KLiO₂ [C2/m] by DFT-r2SCAN => net spin moment 0.0 μB per atom
TcMn₂Os [P4/mmm] by DFT-r2SCAN => net spin moment 1.3 μB per atom
MgTe [R-3m] by r2SCAN+rVV10 => net spin moment 0.0 μB per atom
MnTi₂Se₆ [P3̄1m] by r2SCAN+rVV10 (remark: the magnetic order is undecided) => net spin moment 0.3 μB per atom
calcium difluoride [Pnma] by DFT-r2SCAN => net spin moment 0.0 μB per atom
Rh2WO6 [P42/mnm] by B3LYP => net spin moment 0.0 μB per atom
CoBO₃ [R3̄c] by DFT-r2SCAN => net spin moment 0.0 μB per atom
CaMo₄Au₂ [Imma] by DFT-r2SCAN => net spin moment 0.0 μB per atom
NbVSe₄ [P6₃/mmc] by r2SCAN+rVV10 => net spin moment 0.0 μB per atom
Cu2P2O7 [Cmcm] by r2SCAN+rVV10 => net spin moment 0.0 μB per atom
Y3MgSn2 [Pmc21] by DFT-r2SCAN (remark: the magnetic order is undecided) => net spin moment 0.2 μB per atom
BiPdO₃ [C2/c] by r2SCAN+U+rVV10 => net spin moment 0.0 μB per atom
SrCrTiO₆ [P1̄] by DFT-r2SCAN => net spin moment 0.0 μB per atom
Er₂Mn₂Fe₁₅ [R3̄m] by DFT-r2SCAN (remark: 4f moments left out) => net spin moment 2.3 μB per atom
NaTaO3 [Fd-3m] by r2SCANh => net spin moment 0.0 μB per atom
InAlNbTe5 [P21] by r2SCAN+rVV10 (remark: the magnetic order is undecided) => net spin moment 0.1 μB per atom